First-principles data

compound  system  method  remark  result
gas-phase oxidative addition Ir(MeCp) + H2S → IrH(MeCp)(SH)  -  CCSD(T)//ωB97X-D3(BJ)  the same calculation in ωB97M-V missed its lab check on transition metals' reaction enthalpies; strong spin-orbit coupling is left out  298 K reaction enthalpy -381.3 kJ mol⁻¹
the gas-phase ligand exchange Pt(CH3)2(cod) + SiH(CH3)3 → PtH(CH3)(cod) + Si(CH3)4  cod: 1,5-cyclooctadiene  PBE0-D3(BJ)//ωB97X-D3(BJ)  not checked against measurements  298 K reaction enthalpy -42.2 kJ mol⁻¹
the gas-phase ligand exchange WH2Cp2 + Al(C2H5)3 → WH(C2H5)Cp2 + AlH(C2H5)2  -  r2SCAN-D4//ωB97X-D3(BJ)  not checked against measurements  298 K reaction enthalpy 64.7 kJ mol⁻¹
gas-phase protolysis Ru(CH3)Cp(CO)2 + HBr → RuCpBr(CO)2 + CH4  -  PW6B95-D3(BJ)//ωB97X-D3(BJ)  the same calculation in ωB97M-V missed its lab check on transition metals' reaction enthalpies  298 K reaction enthalpy -131.7 kJ mol⁻¹
gas-phase ligand-exchange reaction Al(CH3)2Cl + SiCl(CH3)3 → Al(CH3)Cl2 + Si(CH3)4  -  PW6B95-D3(BJ)//ωB97X-D3(BJ)  not checked against measurements  298 K reaction enthalpy -42.1 kJ mol⁻¹
gas-phase protolysis Ti(N(CH3)2)3Cp + HCOOH → Ti(N(CH3)2)3(HCOO) + CpH  -  ωB97M-V//ωB97X-D3(BJ)  this method missed its lab check on transition metals' reaction enthalpies  298 K reaction enthalpy -27.0 kJ mol⁻¹; molar Gibbs energy change on reaction at 100 °C and a pressure of 1 bar -34.0 kJ mol⁻¹; molar Gibbs energy change on reaction at 200 °C and a pressure of 1 bar -35.5 kJ mol⁻¹; molar Gibbs energy change on reaction at 300 °C and a pressure of 1 bar -36.8 kJ mol⁻¹; molar Gibbs energy change on reaction at 400 °C and a pressure of 1 bar -38.0 kJ mol⁻¹
the gas-phase reaction Mo(CO)5 + SiH3NHSiH3 → MoH(N(SiH3)2)(CO)5  second reactant: a molecular model of an imide bridge; surface modeled: silicon nitride  PW6B95-D3(BJ)//ωB97X-D3(BJ)  not checked against measurements; the path may end in a higher isomer of the product  298 K reaction enthalpy 30.1 kJ mol⁻¹
gas-phase CpH elimination CpRh(C2H4)2 + PH3 → Rh(C2H4)2(PH2) + HCp  -  ωB97M-V//ωB97X-D3(BJ)  this method missed its lab check on transition metals' reaction enthalpies  298 K reaction enthalpy 119.8 kJ mol⁻¹; molar Gibbs energy change on reaction at 100 °C and a pressure of 1 bar 110.1 kJ mol⁻¹; molar Gibbs energy change on reaction at 200 °C and a pressure of 1 bar 107.0 kJ mol⁻¹; molar Gibbs energy change on reaction at 300 °C and a pressure of 1 bar 103.7 kJ mol⁻¹; molar Gibbs energy change on reaction at 400 °C and a pressure of 1 bar 100.4 kJ mol⁻¹
reaction of In(NH2)2Cl with NH3 to form In(NH2)3 and HCl in the gas phase  -  r2SCAN-D4//ωB97X-D3(BJ)  -  298 K reaction enthalpy 116.6 kJ mol⁻¹
In(CH3)3 + CF3 → In(CH2)(CH3)2 + CHF3 (abstraction, gas phase)  -  CCSD(T)//ωB97X-D3(BJ)  -  298 K reaction enthalpy -29.5 kJ mol⁻¹
gas-phase abstraction MoH2(EtCp)2 + OH → MoH(EtCp)2 + H2O  -  r2SCAN-D4//ωB97X-D3(BJ)  the same calculation in ωB97M-V missed its lab check on transition metals' reaction enthalpies  298 K reaction enthalpy -198.9 kJ mol⁻¹
the gas-phase ligand exchange ZrH2Cl2 + AlH3 → ZrH3Cl + AlH2Cl  -  CCSD(T)//ωB97X-D3(BJ)  not checked against measurements  298 K reaction enthalpy 59.7 kJ mol⁻¹
Ga(C2H5)3 + NH2 → Ga(CH3CH)(C2H5)2 + NH3 (abstraction, gas phase)  -  PBE0-D3(BJ)//ωB97X-D3(BJ)  -  298 K reaction enthalpy -57.1 kJ mol⁻¹
the gas-phase abstraction Ru(acac)2(CO)2 + CH3 → Ru(CH3C(O)CHC(CH2)O)(acac)(CO)2 + CH4  acac: acetylacetonate  r2SCAN-D4//ωB97X-D3(BJ)  the same calculation in ωB97M-V missed its lab check on transition metals' reaction enthalpies  298 K reaction enthalpy -47.8 kJ mol⁻¹
gas-phase abstraction Cu(dmap)2 + OH → Cu(CH3N(CH3)CHCH(CH3)O)(dmap) + H2O  dmap: 1-dimethylamino-2-propoxide  ωB97M-V//ωB97X-D3(BJ)  this method missed its lab check on transition metals' reaction enthalpies  298 K reaction enthalpy -130.0 kJ mol⁻¹; molar Gibbs energy change on reaction at 100 °C and a pressure of 1 bar -136.7 kJ mol⁻¹; molar Gibbs energy change on reaction at 200 °C and a pressure of 1 bar -138.0 kJ mol⁻¹; molar Gibbs energy change on reaction at 300 °C and a pressure of 1 bar -139.3 kJ mol⁻¹; molar Gibbs energy change on reaction at 400 °C and a pressure of 1 bar -140.4 kJ mol⁻¹
gas-phase protolysis Co(tmeda)Cl2 + (CH3)3CNH2 → Co((CH3)3CNH)(tmeda)Cl + HCl  tmeda: tetramethylethylenediamine  PBE0-D3(BJ)//ωB97X-D3(BJ)  the same calculation in ωB97M-V missed its lab check on transition metals' reaction enthalpies  298 K reaction enthalpy 130.5 kJ mol⁻¹